{"formula": "tetragonal AuPt₂Mn", "sg": "P4/mmm", "xc": "r2SCAN meta-GGA", "net magnetic moment [μB/atom]": 1.1}
{"formula": "cubic SnIrV₆", "sg": "Pm3̄", "xc": "r2SCAN meta-GGA", "net magnetic moment [μB/atom]": 0.0}
{"formula": "C12H24Ca2N6NiO24", "sg": "P-1", "xc": "r²SCAN+U+rVV10", "net magnetic moment [μB/atom]": 0.0}
{"formula": "monoclinic GaTi₈Si₂", "sg": "C2/m", "xc": "r2SCAN meta-GGA", "net magnetic moment [μB/atom]": 0.0}
{"formula": "tetragonal Ru₂CoV", "sg": "P4/mmm", "xc": "r2SCAN meta-GGA", "net magnetic moment [μB/atom]": 0.0}
{"formula": "monoclinic CoAgF₃", "sg": "C2/m", "xc": "r²SCAN+U", "net magnetic moment [μB/atom]": 0.0}
{"formula": "trigonal FeBaAtO₆", "sg": "P312", "xc": "r²SCAN+U", "net magnetic moment [μB/atom]": 0.0}
{"formula": "orthorhombic RhCa₂BaO₅", "sg": "Immm", "xc": "r2SCAN meta-GGA", "net magnetic moment [μB/atom]": 0.0}
{"formula": "Tl3AcPu2Se6", "sg": "C2/m", "xc": "r²SCAN+rVV10", "net magnetic moment [μB/atom]": 0.0}
{"formula": "monoclinic PaTl₃F₇", "sg": "Cm", "xc": "r2SCAN meta-GGA", "net magnetic moment [μB/atom]": 0.1}
{"formula": "monoclinic MnCe₂Li₃Se₆", "sg": "C2/m", "xc": "r2SCAN meta-GGA", "net magnetic moment [μB/atom]": 0.5}
{"formula": "trigonal BiPdTi₂", "sg": "P3̄m1", "xc": "r²SCAN+rVV10", "net magnetic moment [μB/atom]": 0.0}
{"formula": "Nb2MnFe", "sg": "Fm-3m", "xc": "r2SCAN meta-GGA", "net magnetic moment [μB/atom]": 0.0}
{"formula": "rhombohedral UCsSe₂", "sg": "R3̄m", "xc": "r²SCAN+rVV10", "net magnetic moment [μB/atom]": 0.8}
{"formula": "rhombohedral ordered Zr₀.₇₅Ti₀.₂₅Zn₂", "sg": "R3m", "xc": "r2SCAN meta-GGA", "net magnetic moment [μB/atom]": 0.4}
{"formula": "tetragonal Co₃Y₅", "sg": "I4/mcm", "xc": "r2SCAN meta-GGA", "net magnetic moment [μB/atom]": 0.1}